DFT results

Crystal & Theory & Remark & Surface stress change [N/m] \\
\hline
⅔ F + ⅓ Cl on the Si face of 3C-SiC(111) at +2% strain & DFT-PBEsol & counted from the hydrogen-terminated face & -0.350 \\
CH3-terminated Si(111) at a strain of +0.5% & DFT-PBEsol & counted from the hydrogen-terminated face & -0.0361 \\
⅔ H + ⅓ I on Si(111) at −3% strain & DFT-PBEsol & counted from the hydrogen-terminated face & 0.0957 \\
⅓ As + ⅓ CN + ⅓ NC on the C face of 3C-SiC(111) at +1.5% strain & DFT-PBEsol & counted from the hydrogen-terminated face & -6.37 \\